Within PBEsol, the (010) face of orthorhombic Hf2MoPtSi2 (Pmn21) (13.4 Å slab) is found to have a work function of 4.75 eV. The neutral V_Y defect in hexagonal YNi2Zn3 (P6/mmm) (supercell size: 36 atoms) was studied in HSE06, where its density of electronic states g(E) within roughly 0.4 eV on either side of the Fermi level equals 0.427 states/eV per atom.